When In2 Mn1 O6 Ti1 [#146] (T = 300 K) is calculated with r2SCAN+U, the lattice thermal conductivity is 7.4 W/(m K), the isotopically pure lattice thermal conductivity is 7.4 W/(m K), the lattice thermal conductivity in 100 nm grains is 4.3 W/(m K), the lattice thermal diffusivity is 2.7 mm²/s, the isochoric heat capacity is 2.76 MJ/(m³ K) and the heat capacity weighted anharmonic linewidth percent of frequency is 2.3. When Cu1 Sc1 Te2 [#160] is calculated with r2SCAN+rVV10, the energy of formation is -0.92 eV per atom. We ran r2SCAN+rVV10 on Ba4ZrSe6 [R-3c] (at 600 K) and found that its frequency below which heat is carried (50%) is 36 cm-1 and its frequency below which heat is carried (90%) is 112 cm-1. We ran r2SCAN on Ag1 B1 F6 Pd1 [#1] and found that its largest longitudinal e is 0.33 C/m², its size of hydrostatic d is 8.2 pC/N, its largest longitudinal g is 484 mV m/N, its largest thickness coupling k2 is 4.9 %, its largest clamped film e31f is 0.60 C/m² and its largest harvesting figure is 6.2 GPa. We ran HSE06 with spin–orbit coupling on Br10 Ni1 Y6 [#2] and found that its undoped Seebeck coefficient (600 K) is -353 μV/K and its undoped Seebeck coefficient (900 K) is -319 μV/K. We ran r2SCAN on Al2GeO5 [Cmcm] (at 600 K) and found that its cubic forces at classical thermal displacements percent of harmonic is 16, its four phonon percent of heat carrying phonons scattering is 16 and its tunnelling percent of conductivity is 24. We ran r2SCAN with spin–orbit coupling on Ge1 Te4 Ti1 [#36] (remark: The undoped crystal's own electrons and holes change the coefficient by 10 μV/K or more up to 10¹⁸ per cm³ at 300 K, up to 10¹⁹ at 600 K and up to 10²⁰ at 900 K, and the second set's often at heavier doping and lower temperature too. Those values hang on the gap, and on giving electrons and holes the same relaxation time. r2SCAN usually makes a gap too narrow. HSE06 gives these bands a gap of 0.61 eV) and found that its undoped conductivity over relaxation time (a, 300 K) is 0.020 ×10¹⁸ per Ω m s, its undoped conductivity over relaxation time (a, 600 K) is 0.67 ×10¹⁸ per Ω m s, its undoped conductivity over relaxation time (a, 900 K) is 2.9 ×10¹⁸ per Ω m s, its undoped conductivity over relaxation time (b, 300 K) is 0.0075 ×10¹⁸ per Ω m s, its undoped conductivity over relaxation time (b, 600 K) is 0.23 ×10¹⁸ per Ω m s and its undoped conductivity over relaxation time (b, 900 K) is 0.88 ×10¹⁸ per Ω m s. We ran r2SCAN on Sn2(PO4)2(SO4) [Cc] (remark: has imaginary modes; without LO-TO splitting) and found that its top optical phonon is 1256 cm⁻¹. We ran r2SCAN on Sr4Zn3F14 [P-62m] (remark: signs depend on the cell's orientation) and found that its second-harmonic coefficient (d11) is -0.05 pm/V. We ran r2SCAN on double perovskite strontium aluminum tantalate [#225] (T = 300 K) and found that its frequency below which heat is carried (50%) is 139 cm-1 and its frequency below which heat is carried (90%) is 372 cm-1. When AuInCr4S8 [F-43m] is calculated with r2SCAN, the mean phonon frequency (Au) is 54 cm-1, the mean phonon frequency (In) is 131 cm-1, the mean phonon frequency (Cr) is 234 cm-1 and the mean phonon frequency (S) is 274 cm-1. We ran r2SCAN on As2 Hf1 Ni4 [#136] and found that its plasma energy (a) is 3.1 eV and its plasma energy (c) is 3.9 eV.